{"formula": "orthorhombic W2VSi6", "sg": "#71", "case": "(001) slab, film thickness 9.5 Å", "xc": "r2SCAN meta-GGA", "work function [eV]": 4.89}
{"formula": "trigonal Zn3SSeTe", "sg": "#156", "case": "(11-20) slab, film thickness 8.2 Å", "xc": "HSE06 hybrid DFT", "calculated lowest direct bandgap [eV]": 2.733}
{"formula": "rhombohedral TiVCN", "sg": "#160", "case": "neutral N vacancy defect, 28 atoms/cell", "xc": "DFT (PBEsol)", "density of states within about 0.4 eV of the Fermi energy [states/eV per atom]": 0.447}
{"formula": "WC-type NbN", "sg": "P-6m2", "xc": "DFT (PBE)", "E_f [eV atom⁻¹]": -1.14, "experimental value": "NbN (ε, hexagonal, P63/mmc): formation enthalpy = -234 kJ/mol"}
{"formula": "hexagonal AgCl", "sg": "#186", "case": "(10-10) slab, film thickness 14.6 Å", "xc": "HSE06@PBE", "IP [eV]": 7.48, "experimental value": "AgCl (Fm-3m): ionisation energy = 6 eV (photoemission threshold)"}
{"formula": "monoclinic Sn2MgO3", "sg": "#11", "xc": "HSE06@PBE", "calculated lowest direct bandgap [eV]": 1.922}
{"formula": "ZrTi2HfSe7Te", "case": "freestanding sheet", "xc": "DFT (PBEsol)", "mixing energy relative to isostructural Hf3ZrSe7Te and Ti3ZrSe7Te sheets [meV atom⁻¹]": 8.150}
{"formula": "cubic SnIn", "sg": "#221", "case": "Al on the In site, substituted fraction x = 1/16", "xc": "PET-OMat-S (machine-learned potential)", "substitution energy [eV]": 0.29}